First-principles data

W in an interstitial position in monoclinic B4C (space group Cm, #8) was studied in DD-RSH-CAM, where its dNN(W–C) at q = +2 equals 1.92 angstrom, its dNN(W–B) at q = +1 equals 1.98 angstrom, its dNN(W–B) at q = 0 equals 1.97 angstrom, its dNN(W–B) at q = -1 equals 1.99 angstrom, its dNN(W–B) at q = -2 equals 2.00 angstrom and its dNN(W–B) at q = -3 equals 1.98 angstrom.